Computed values

Formula & Symmetry & Case & Method & Remark & Principal component of A(¹⁷⁷Hf) with the smallest absolute value [MHz] & Intermediate-magnitude principal value of the ¹⁷⁷Hf hyperfine tensor [MHz] & Largest-magnitude principal value of the ¹⁷⁷Hf hyperfine tensor [MHz] \\
\hline
HfO2 & Pca21 & N on O's site next to Sc on Hf's site, charge +3, spin 1/2, on the O site with 3 Hf at a mean 2.10 Å, about C1 symmetry, nucleus: Hf with 7 O at 2.08 to 2.30 Å, 3.05 Å from the atom with the most spin & HSE06 & the electron may be partly the host's own; the isotropic part lacks core polarization & 22.8 & 22.8 & 32.6 \\